Computed values

With r2SCAN+D4, we obtain for the (0 0 1) surface of CuIXe (#129) an ionization energy of 4.88 eV.
Calculations on Br11I3Pb6 (#12) with r2SCAN+rVV10 yield a formation energy of -0.89 eV/atom.
With r2SCAN+rVV10, we obtain for rutile germanium dioxide (#136) a shear modulus of 150 GPa and a Young's modulus of 376 GPa. As measured, GeO2 (P42/mnm) has a shear modulus of 150.9 GPa (rutile, 293 K, Hill average of single-crystal elastic constants, ultrasonic pulse) and a Young's modulus of 378 GPa (tetragonal, isotropic average).
With G0W0@r2SCAN, we obtain for AgGaGeS4 (I-4) a computed band gap by G0W0 of 3.31 eV. Measurements on AgGaGeS4 (Fdd2) find a band gap of 2.95 eV.